transformation of H2O2 plus Ge(OH)3(SnH3) into H2O plus Ge(OH)3(OSnH3) under aqueous conditions, 1 mol dm⁻³ in pure water, undissociated forms, no explicit solvent | LC-ωPBE-D3(BJ)/SMD//B3LYP-D4 (remark: checked against only a few measurements) | free-energy change ΔG from reactants to products at 25 °C -356.7 kJ mol⁻¹
transformation of H2O plus Ge(SiH3)3(OSiH3) into Ge(OH)(SiH3)2(OSiH3) plus SiH4 under aqueous conditions, 1 mol dm⁻³ in pure water, undissociated forms, no explicit solvent | r²SCAN-D4/SMD//B3LYP-D4 (remark: checked against only a few measurements) | free-energy change ΔG from reactants to products at 25 °C -21.0 kJ mol⁻¹
transformation of CH3C(O)OOH plus GeH2(SiH3)2 into CH3COOH plus GeH(OH)(SiH3)2 under aqueous conditions, 1 mol dm⁻³ in pure water, undissociated forms, no explicit solvent | ωB97M-V/SMD//B3LYP-D4 (remark: checked against only a few measurements) | free-energy change ΔG from reactants to products at 25 °C -349.4 kJ mol⁻¹ | ΔrE (electronic) -357.4 kJ mol⁻¹
transformation of H2O plus GeH(GeH3)2(SiH3) into GeH4 plus GeH(OH)(GeH3)(SiH3) under aqueous conditions, 1 mol dm⁻³ in pure water, undissociated forms, no explicit solvent | r²SCAN-D4/SMD//B3LYP-D4 (remark: checked against only a few measurements) | free-energy change ΔG from reactants to products at 25 °C 18.9 kJ mol⁻¹
reaction between H2O2 and Zn(OH)(OGa(OH)2(H2O))(H2O)2 in water yielding Zn(OH)(OOH)(H2O)2 and Ga(OH)3(H2O), 1 mol dm⁻³ in pure water, undissociated forms, no explicit solvent | ωB97M-V/SMD//B3LYP-D4 (remark: checked against only a few measurements) | free-energy change ΔG from reactants to products at 25 °C 67.9 kJ mol⁻¹ | ΔrE (electronic) 89.3 kJ mol⁻¹
the aqueous reaction H3PO4 + SiCl(SiH3)3 → HCl + Si(SiH3)3(OP(O)(OH)2), undissociated molecules at 1 mol/L in pure water, no explicit solvent | LC-ωPBE-D3(BJ)/SMD//B3LYP-D4 (remark: checked against only a few measurements) | free-energy change ΔG from reactants to products at 25 °C 19.0 kJ mol⁻¹
aqueous reaction H2O + Si(OH)3(C(SiH3)3) → Si(OH)4 + SiH3(CH(SiH3)2), 1 mol dm⁻³ in pure water, undissociated forms, no explicit solvent | ωB97M-V/C-PCM//B3LYP-D4 (remark: checked against only a few measurements) | free-energy change ΔG from reactants to products at 25 °C -89.4 kJ mol⁻¹
transformation of H2O2 plus GeH(GeH3)3 into H2O plus Ge(OH)(GeH3)3 under aqueous conditions, 1 mol dm⁻³ in pure water, undissociated forms, no explicit solvent | PBE0-D3(BJ)/SMD//B3LYP-D4 (remark: checked against only a few measurements) | free-energy change ΔG from reactants to products at 25 °C -343.7 kJ mol⁻¹
transformation of HF plus SiH3(OSiH3) into SiH3F plus SiH3(OH) under aqueous conditions, 1 mol dm⁻³ in pure water, undissociated forms, no explicit solvent | LC-ωPBE-D3(BJ)/SMD//B3LYP-D4 (remark: checked against only a few measurements; the continuum hydrates HF too weakly) | free-energy change ΔG from reactants to products at 25 °C -23.4 kJ mol⁻¹
aqueous reaction H2O + H8O13Si8 (SMILES O[Si]12O[SiH]3O[SiH]4O[SiH]5O[SiH](O3)O[SiH](O[SiH](O5)O[SiH](O4)O1)O2) → H10O14Si8 (SMILES O[SiH]1O[SiH]2O[SiH]3O[SiH](O1)O[SiH]1O[SiH](O3)O[SiH](O2)O[Si](O)(O)O1), 1 mol dm⁻³ in pure water, undissociated forms, no explicit solvent | ωB97M-V/SMD//B3LYP-D4 (remark: checked against only a few measurements) | free-energy change ΔG from reactants to products at 25 °C 22.9 kJ mol⁻¹ | ΔrE (electronic) -5.3 kJ mol⁻¹
transformation of H2O plus Si(OH)3(CH2OH) into CH3OH plus Si(OH)4 under aqueous conditions, 1 mol dm⁻³ in pure water, undissociated forms, no explicit solvent | PBE0-D3(BJ)/SMD//B3LYP-D4 (remark: checked against only a few measurements) | free-energy change ΔG from reactants to products at 25 °C -114.0 kJ mol⁻¹
reaction of Si(OH)3(N(SiH3)2) with NH3 in water to yield Si(OH)3(NH2) and SiH3(NHSiH3), 1 mol dm⁻³ in pure water, undissociated forms, no explicit solvent | ωB97M-V/C-PCM//B3LYP-D4 (remark: checked against only a few measurements) | free-energy change ΔG from reactants to products at 25 °C 8.0 kJ mol⁻¹
transformation of H2O2 plus Ga(OH)2(SbH2)(H2O) into H2O plus Ga(OH)2(OSbH2)(H2O) under aqueous conditions, 1 mol dm⁻³ in pure water, undissociated forms, no explicit solvent | ωB97M-V/C-PCM//B3LYP-D4 (remark: checked against only a few measurements) | free-energy change ΔG from reactants to products at 25 °C -327.0 kJ mol⁻¹
transformation of Si(NH2)2(NHSiH3)2 plus H2O into SiH3(NH2) plus Si(OH)(NH2)2(NHSiH3) under aqueous conditions, 1 mol dm⁻³ in pure water, undissociated forms, no explicit solvent | LC-ωPBE-D3(BJ)/SMD//B3LYP-D4 (remark: checked against only a few measurements) | free-energy change ΔG from reactants to products at 25 °C -33.9 kJ mol⁻¹
transformation of CH3C(O)OOH plus SiH(SiH3)(OSiH3)2 into CH3COOH plus SiH(OSiH3)3 under aqueous conditions, 1 mol dm⁻³ in pure water, undissociated forms, no explicit solvent | ωB97M-V/C-PCM//B3LYP-D4 (remark: checked against only a few measurements) | free-energy change ΔG from reactants to products at 25 °C -555.2 kJ mol⁻¹
the aqueous reaction HCl + Si(OH)3(OAl(OH)2(H2O)) → Si(OH)4 + AlCl(OH)2(H2O), undissociated molecules at 1 mol/L in pure water, no explicit solvent | r²SCAN-D4/SMD//B3LYP-D4 (remark: checked against only a few measurements) | free-energy change ΔG from reactants to products at 25 °C -20.1 kJ mol⁻¹
aqueous [Si(OH)3(SiH2BH3)]⁻ → [SiH3(BH3)]⁻ conversion by HF with release of SiF(OH)3, 1 mol dm⁻³ in pure water, undissociated forms, no explicit solvent | DLPNO-CCSD(T)/CBS//B3LYP-D4 plus ωB97M-V/SMD solvation (remark: ωB97M-V favors borates' fluorination far too much, to judge by measurements; the continuum hydrates HF too weakly; continuum solvation is poor at so high a charge) | free-energy change ΔG from reactants to products at 25 °C -157.0 kJ mol⁻¹
transformation of CH3C(O)OOH plus SiH4 into CH3COOH plus SiH3(OH) under aqueous conditions, 1 mol dm⁻³ in pure water, undissociated forms, no explicit solvent | DLPNO-CCSD(T)/CBS//B3LYP-D4 plus ωB97M-V/SMD solvation (remark: checked against only a few measurements) | free-energy change ΔG from reactants to products at 25 °C -425.6 kJ mol⁻¹
the aqueous reaction HF + Hf(OH)3(NH2) → NH3 + HfF(OH)3, undissociated molecules at 1 mol/L in pure water, no explicit solvent | DLPNO-CCSD(T)/CBS//B3LYP-D4 plus ωB97M-V/SMD solvation (remark: checked against only a few measurements; the continuum hydrates HF too weakly) | free-energy change ΔG from reactants to products at 25 °C -117.7 kJ mol⁻¹
aqueous reaction H3PO4 + [Si(OH)3(OB(OH)3)]⁻ → Si(OH)3(OP(O)(OH)2) + [B(OH)4]⁻, 1 mol dm⁻³ in pure water, undissociated forms, no explicit solvent | ωB97M-V/SMD//B3LYP-D4 (remark: checked against only a few measurements) | free-energy change ΔG from reactants to products at 25 °C 18.6 kJ mol⁻¹ | ΔrE (electronic) 20.8 kJ mol⁻¹
reaction between H2O and Sc(OH)2(NHSc(OH)2(H2O))(H2O) in water yielding Sc(OH)2(NH2)(H2O) and Sc(OH)3(H2O), 1 mol dm⁻³ in pure water, undissociated forms, no explicit solvent | DLPNO-CCSD(T)/CBS//B3LYP-D4 plus ωB97M-V/SMD solvation (remark: checked against only a few measurements) | free-energy change ΔG from reactants to products at 25 °C -46.0 kJ mol⁻¹
the aqueous reaction H2O2 + GeH2(OH)(GeH3) → H2O + GeH2(OOH)(GeH3), undissociated molecules at 1 mol/L in pure water, no explicit solvent | ωB97M-V/C-PCM//B3LYP-D4 (remark: checked against only a few measurements) | free-energy change ΔG from reactants to products at 25 °C 7.2 kJ mol⁻¹
the aqueous reaction CH3C(O)OOH + SiH(OH)(GeH3)2 → CH3COOH + Si(OH)2(GeH3)2, undissociated molecules at 1 mol/L in pure water, no explicit solvent | ωB97M-V/SMD//B3LYP-D4 (remark: checked against only a few measurements) | free-energy change ΔG from reactants to products at 25 °C -437.0 kJ mol⁻¹ | ΔrE (electronic) -444.4 kJ mol⁻¹
the aqueous reaction H2O2 + Ge(OH)(GeH3)(SiH3)2 → H2O + Ge(OH)(SiH3)2(OGeH3), undissociated molecules at 1 mol/L in pure water, no explicit solvent | ωB97M-V/SMD//B3LYP-D4 (remark: checked against only a few measurements) | free-energy change ΔG from reactants to products at 25 °C -360.2 kJ mol⁻¹ | ΔrE (electronic) -374.3 kJ mol⁻¹
transformation of H2O2 plus Ti(OH)3(NH2) into NH3 plus Ti(OH)3(OOH) under aqueous conditions, 1 mol dm⁻³ in pure water, undissociated forms, no explicit solvent | DLPNO-CCSD(T)/CBS//B3LYP-D4 plus ωB97M-V/SMD solvation (remark: checked against only a few measurements) | free-energy change ΔG from reactants to products at 25 °C 12.2 kJ mol⁻¹
the aqueous reaction CH3C(O)OOH + SiH2F(GeH3) → CH3COOH + SiH2F(OGeH3), undissociated molecules at 1 mol/L in pure water, no explicit solvent | DLPNO-CCSD(T)/CBS//B3LYP-D4 plus ωB97M-V/SMD solvation (remark: checked against only a few measurements) | free-energy change ΔG from reactants to products at 25 °C -472.8 kJ mol⁻¹
aqueous reaction H3PO4 + [B(OH)3(OSiH3)]⁻ → [P(O)(OH)2(OB(OH)3)]⁻ + SiH3(OH), 1 mol dm⁻³ in pure water, undissociated forms, no explicit solvent | ωB97M-V/SMD//B3LYP-D4 (remark: checked against only a few measurements) | free-energy change ΔG from reactants to products at 25 °C -42.2 kJ mol⁻¹ | ΔrE (electronic) -52.0 kJ mol⁻¹
aqueous reaction HOOCCOOH + In(OH)2(OGa(OH)2(H2O))(H2O) → Ga(OH)2(OC(O)(C(O)(OH)))(H2O) + In(OH)3(H2O), 1 mol dm⁻³ in pure water, undissociated forms, no explicit solvent | LC-ωPBE-D3(BJ)/SMD//B3LYP-D4 (remark: checked against only a few measurements) | free-energy change ΔG from reactants to products at 25 °C 9.8 kJ mol⁻¹
aqueous reaction HOOCCOOH + Sn(OH)3(OGa(OH)2(H2O)) → Sn(OH)3(OC(O)(C(O)(OH))) + Ga(OH)3(H2O), 1 mol dm⁻³ in pure water, undissociated forms, no explicit solvent | DLPNO-CCSD(T)/CBS//B3LYP-D4 plus ωB97M-V/SMD solvation (remark: checked against only a few measurements) | free-energy change ΔG from reactants to products at 25 °C -1.9 kJ mol⁻¹
transformation of H2O plus SiH(SiH3)3 into SiH(OH)(SiH3)2 plus SiH4 under aqueous conditions, 1 mol dm⁻³ in pure water, undissociated forms, no explicit solvent | DLPNO-CCSD(T)/CBS//B3LYP-D4 plus ωB97M-V/SMD solvation (remark: checked against only a few measurements) | free-energy change ΔG from reactants to products at 25 °C -53.1 kJ mol⁻¹
the aqueous reaction HCl + Zr(OH)3(OHf(OH)3) → HfCl(OH)3 + Zr(OH)4, undissociated molecules at 1 mol/L in pure water, no explicit solvent | LC-ωPBE-D3(BJ)/SMD//B3LYP-D4 (remark: checked against only a few measurements) | free-energy change ΔG from reactants to products at 25 °C -37.2 kJ mol⁻¹
aqueous reaction H2O2 + H14OSi9 (SMILES O[Si]12[SiH2][SiH]3[SiH2][SiH]([SiH2][SiH]1[SiH2]3)[SiH2]2) → H2O + H14O2Si9 (SMILES O[Si]12O[SiH]3[SiH2][SiH]([SiH2][SiH]([SiH2]3)[SiH2]1)[SiH2]2), 1 mol dm⁻³ in pure water, undissociated forms, no explicit solvent | ωB97M-V/SMD//B3LYP-D4 (remark: checked against only a few measurements) | free-energy change ΔG from reactants to products at 25 °C -506.4 kJ mol⁻¹ | ΔrE (electronic) -523.0 kJ mol⁻¹